First-principles data

[HSE06 on r2SCAN geometries] SiC (space group P63mc), inversion domain boundary of the type IDB* on (10-10), repeated every 30 Å (remark: not checked against measurements; a shift away from the gap comes only from the repetition): calculated band-gap shrinkage = -0.006 eV, ΔE_VBM (E_VBM minus that of the perfect crystal) = 0.015 eV, conduction band minimum relative to that of the pristine bulk = 0.021 eV
[r²SCAN] BAs (space group F-43m), (112) antiphase boundary, mean value for two distinct interfaces, periodically repeated every 30 Å (remark: not checked against measurements): calculated band-gap shrinkage = 0.580 eV, ΔE_VBM (E_VBM minus that of the perfect crystal) = 0.136 eV, conduction band minimum relative to that of the pristine bulk = -0.444 eV
[TASK on r2SCAN geometries] GaAs (space group F-43m), intrinsic SF on (111), in-plane biaxial strain of +2% (positive = tensile), periodic array with 45 Å spacing (remark: not checked against measurements; a shift away from the gap comes only from the repetition): calculated band-gap shrinkage = -0.016 eV, ΔE_VBM (E_VBM minus that of the perfect crystal) = -0.006 eV, conduction band minimum relative to that of the pristine bulk = 0.010 eV
[TASK on r2SCAN geometries] BN (space group F-43m), (111) coherent twin boundary, ortho-twin, ε⊥ = −3%, work term at constant σ⊥ included, boundary spacing 34 Å (remark: not checked against measurements; a shift away from the gap comes only from the repetition): calculated band-gap shrinkage = -0.069 eV, ΔE_VBM (E_VBM minus that of the perfect crystal) = -0.007 eV, conduction band minimum relative to that of the pristine bulk = 0.061 eV
[r²SCAN] BeO (space group P63mc), I2 stacking fault on (0001), repeated every 48 Å (remark: not checked against measurements): calculated band-gap shrinkage = 0.061 eV, ΔE_VBM (E_VBM minus that of the perfect crystal) = 0.024 eV, conduction band minimum relative to that of the pristine bulk = -0.038 eV
[TASK on r2SCAN geometries] AlN (space group P6_3mc), cubic stacking inclusion, four layers thick, on (0001), for the pair of interfaces, repeat distance 55 Å (remark: not checked against measurements): calculated band-gap shrinkage = 1.342 eV, ΔE_VBM (E_VBM minus that of the perfect crystal) = 0.226 eV, conduction band minimum relative to that of the pristine bulk = -1.116 eV
[TASK on r2SCAN geometries] InP (space group F-43m), (111) coherent twin boundary, ortho-twin, ε⊥ = −3%, work term at constant σ⊥ included, boundary spacing 36 Å (remark: not checked against measurements; a shift away from the gap comes only from the repetition): calculated band-gap shrinkage = -0.019 eV, ΔE_VBM (E_VBM minus that of the perfect crystal) = -0.006 eV, conduction band minimum relative to that of the pristine bulk = 0.013 eV
[r²SCAN] AlAs (space group F-43m), (111) coherent twin boundary, rotation-type twin, equibiaxial in-plane tensile strain of 2%, twin-to-twin separation 36 Å (remark: not checked against measurements; a shift away from the gap comes only from the repetition): calculated band-gap shrinkage = -0.043 eV, ΔE_VBM (E_VBM minus that of the perfect crystal) = -0.001 eV, conduction band minimum relative to that of the pristine bulk = 0.041 eV